First-principles data

1. Ba3P2O8 in R-3m, phosphorus-site arsenic (AsP), 1 in 8: r2SCAN meta-GGA lattice constant a 5.634 Å, lattice constant c 21.10 Å, change in volume per atom 0.925 %
2. Au-Ag-Cu compound Au5Ag2Cu in I4/mmm: PET-OMAD-S (machine-learned potential) (remark: without LO-TO splitting) highest zone-center phonon frequency 160 cm⁻¹
3. V-Pt-Ni compound VPt5Ni6 in Immm, (001) face, 5.6 Å film: r2SCAN meta-GGA (remark: doubtful) density of states within about 0.2 eV of the Fermi level 1.107 states/eV per atom, spin polarisation near the Fermi level -55.11 %, largest spin moment on one atom 1.017 μB
4. Ti4TaN4 (titanium tantalum nitride) in I4/m, (100) face, 13.3 Å film: DFT (PBEsol) work function 3.04 eV
5. Sr-La-Ga compound SrLaGa2 in P2_1/m: r2SCAN meta-GGA lattice constant a 6.355 Å, lattice constant b 4.365 Å, lattice constant c 9.096 Å, density 5.125 g/cm³, mean distance to the nearest neighbour 2.970 Å, β of the conventional cell 110.0 °
6. CoPdNi3 in Cm, (010) surface, 5.1 Å film: r2SCAN meta-GGA work function 4.39 eV
7. MoCoP in Pnma, neutral Mo vacancy, 24-atom cell: r2SCAN meta-GGA mean outward shift of the defect site's first shell of neighbours -0.018 Å, largest shift of a host atom 0.158 Å
8. V-Ru compound V8Ru in I4/mmm, (110) face, 6.3 Å film: r2SCAN meta-GGA surface energy 3.02 J/m²
9. Mg-Y-Co compound Mg3Y2Co2 in Cmmm, (100) face, 9.3 Å film: DFT (PBEsol) calculated band gap 0.00 eV
10. MgZn2Te3 in I-4m2, neutral Te vacancy (next to 4 Zn), 30-atom cell, from the pure elements: r2SCAN+D3(BJ)-ATM formation energy 3.51 eV
11. V2Pd in P4/nmm: DFT-LDA density of states within about 0.2 eV of the Fermi level 0.917 states/eV per atom
12. La-Ru compound LaRu in P6_3/mmc, (11-20) face, 4.9 Å film: rev-vdW-DF2 density of states within about 0.2 eV of the Fermi level 0.812 states/eV per atom
13. Pb3CdSnS5 (lead cadmium tin sulfide) in R3m: DFT (PBEsol) (remark: without LO-TO splitting) highest zone-center phonon frequency 242 cm⁻¹
14. NbWSi3C5 in P3m1, neutral vacant carbon site (VC) (site 3 of 5), 40-atom cell: DFT (PBEsol) density of states within about 0.4 eV of the Fermi level 0.333 states/eV per atom
15. Mg-Ti-Mo compound MgTi2Mo in P4/mmm: HSE06 hybrid DFT (remark: doubtful: it includes the strain energy of another functional's geometry) formation energy -0.01 eV per atom
16. CsThS2F (010) surface in P2_1/m, 4.2 Å film: HSE06 hybrid DFT surface energy 0.45 J/m²
17. CsAuF6 (cesium gold fluoride) in R-3, (11-20) face, 11.9 Å film: r2SCAN meta-GGA ionization potential 9.14 eV
18. SrCu4As2 (strontium copper arsenide) in P4_2/mnm, copper-site zinc (ZnCu), 1 in 16: DFT-LDA (remark: doubtful: it includes the strain energy of another functional's geometry) substitution energy 0.01 eV
19. RbK3Na2As2 (rubidium potassium sodium arsenide) in P3m1, (11-20) face, 5.3 Å film: DFT-LDA electron affinity 2.35 eV
20. Cd3SnS4 (cadmium tin sulfide) in P4/mmm, neutral vacant cadmium site (VCd) (site 2 of 2), 32-atom cell, from the pure elements: DFT (PBEsol) (remark: doubtful) formation energy 1.35 eV
21. Hf2NbWC4 in C2/m, (010) surface, 7.9 Å film: HSE06 hybrid DFT work function 3.53 eV
22. Ca-Au-Ga-Al compound CaAu2GaAl in I-4m2: SevenNet-0 (machine-learned potential) formation energy -0.60 eV per atom
23. Fe-Pt-Ni compound Fe2PtNi in I4/mmm: PET-OMat-S (machine-learned potential) elastic constant C44 111.4 GPa, Poisson's ratio (Hill average) 0.286, longitudinal speed of sound in a polycrystal 4.930 km/s, transverse speed of sound in a polycrystal 2.697 km/s, elastic Debye temperature 384.8 K
24. Yb2GdIn3 in P-3m1: PET-OMat-S (machine-learned potential) highest zone-centre vibration of the computed cell 135.8 cm⁻¹